Simulation summary

| Formula | Space group | System | Theory | Remark | Result |
|---|---|---|---|---|---|
| La2Pd2SiAs (11-20) | P-6m2 | slab thickness = 8.6 Å | HSE06 | - | electronic DOS in a window of about ±0.2 eV centered on the Fermi energy 0.594 states/eV per atom |
| CsRh2As2 | I4/mmm | - | PBEsol | - | electronic DOS in a window of about ±0.2 eV centered on the Fermi energy 0.305 states/eV per atom |
| Ta2NbMo5 (100) | I4/mmm | slab thickness = 11.2 Å | HSE06 | - | electronic DOS in a window of about ±0.2 eV centered on the Fermi energy 0.600 states/eV per atom |
| Nb8Ir (100) | I4/mmm | slab thickness = 19.4 Å | PBEsol | - | electronic DOS in a window of about ±0.2 eV centered on the Fermi energy 0.931 states/eV per atom |
| Pd8AgZn2 | - | (010) slab, ~10 Å thick, indexed on the ordered crystal's axes, outermost Pd replaced by Pt | r2SCAN | - | electronic DOS in a window of about ±0.2 eV centered on the Fermi energy 0.988 states/eV per atom |
| Y2NiIn (110) | P4/mmm | slab thickness = 9.6 Å | MGGAC | doubtful | electronic DOS in a window of about ±0.2 eV centered on the Fermi energy 0.544 states/eV per atom |
| TiVCoAl | - | (110) slab, about 8 Å thick, with gallium in place of the outermost aluminum | PBEsol | - | electronic DOS in a window of about ±0.2 eV centered on the Fermi energy 0.867 states/eV per atom; electron spin polarization in an energy window around EF 27.42 %; largest local spin magnetic moment μ_spin 1.992 μB |
| BaRu2As2 | - | (101) slab, approximately 8 Å thick, indexed in the unit cell of the ordered structure | PBEsol | - | electronic DOS in a window of about ±0.2 eV centered on the Fermi energy 0.984 states/eV per atom |
| Ti2TaZn6 | P6/mmm | - | optPBE-vdW | - | electronic DOS in a window of about ±0.2 eV centered on the Fermi energy 0.757 states/eV per atom |
| Zr2Sn (101) | I4/mcm | slab thickness = 4.4 Å | HSE06 | - | electronic DOS in a window of about ±0.2 eV centered on the Fermi energy 0.687 states/eV per atom |
| HfPt2Cu (100) | I4/mmm | slab thickness = 4.0 Å | r2SCAN+SOC | doubtful | electronic DOS in a window of about ±0.2 eV centered on the Fermi energy 0.675 states/eV per atom |
| RuNi4 | I4/m | (110) surface, 7.9 Å film | LDA | - | electronic DOS in a window of about ±0.2 eV centered on the Fermi energy 1.783 states/eV per atom |
| TaPd3 | - | (10-10) slab, ~14 Å slab cut parallel to {10-10} of the hexagonal parent structure, with Au occupying the outermost Pd sites | r2SCAN | - | electronic DOS in a window of about ±0.2 eV centered on the Fermi energy 0.597 states/eV per atom |
| Sr3Ni3Ga4 | R3m | (11-20) surface, 20.5 Å film | vdW-DF2 | - | electronic DOS in a window of about ±0.2 eV centered on the Fermi energy 0.561 states/eV per atom |
| nickel phosphorus triselenide | C2/m | - | rVV10 | not the ground state | electronic DOS in a window of about ±0.2 eV centered on the Fermi energy 0.491 states/eV per atom; electron spin polarization in an energy window around EF 13.03 %; largest local spin magnetic moment μ_spin 1.059 μB |
| Ti2Te | I4/mmm | (110) surface, 12.3 Å film | mBEEF | - | electronic DOS in a window of about ±0.2 eV centered on the Fermi energy 1.139 states/eV per atom |